First-principles data

Cr(SO<sub>4</sub>)F (space group C2/c, no. 15) by PBE → density ρ 3.23 g/cm^3, cohesive energy E<sub>c</sub> 4.68 eV per atom
pseudo-orthorhombic CAS2 by r²SCAN → density ρ 2.78 g/cm^3, signed distance to the hull of all other phases (positive above) 59 meV per atom, cohesive energy E<sub>c</sub> 6.37 eV per atom [expt.: density 2.7 g/cm³ (svyatoslavite, monoclinic)]
chalcopyrite BeSiP<sub>2</sub> by r²SCAN+rVV10 → formation energy -0.45 eV per atom
RbZn<sub>3</sub>ScS<sub>5</sub> (space group R3m, no. 160) by HSEsol → magnetization M 0.00 μB per atom
NdOs<sub>4</sub>B<sub>4</sub> (space group P4<sub>2</sub>/n, no. 86) by PBE → density ρ 13.54 g/cm^3, signed distance to the hull of all other phases (positive above) -35 meV per atom, Fermi-level density of states 0.77 per eV per atom
K<sub>2</sub>NaSb (space group P6<sub>3</sub>/mmc, no. 194) by r²SCAN+rVV10 → negative of the reaction energy for O<sub>2</sub> uptake 6.45 eV per molecule, O<sub>2</sub> mass uptake (step 1) 21.5 %
IrSbP (space group P2<sub>1</sub>, no. 4) by r²SCAN+rVV10 → calculated minimum vertical gap between the valence and conduction bands 1.02 eV
half-Heusler TmPtSb by PBE → formation energy -1.21 eV per atom
Cs<sub>2</sub>RbLiSn<sub>4</sub> (space group Cmcm, no. 63) by r²SCAN → density ρ 3.80 g/cm^3, signed distance to the hull of all other phases (positive above) 29 meV per atom, cohesive energy E<sub>c</sub> 2.47 eV per atom
brownmillerite Sr<sub>2</sub>MnAlO<sub>5</sub> by r²SCAN → magnetization M 0.00 μB per atom
PdAuSn<sub>3</sub>Bi<sub>3</sub> (space group R3m, no. 160) by r²SCAN → density ρ 9.64 g/cm^3, signed distance to the hull of all other phases (positive above) 64 meV per atom, cohesive energy E<sub>c</sub> 3.12 eV per atom, Fermi-level density of states 0.41 per eV per atom
Mg<sub>4</sub>Cr<sub>3</sub>O<sub>13</sub> (space group P-43m, no. 215) by r²SCAN+U → formation energy -2.14 eV per atom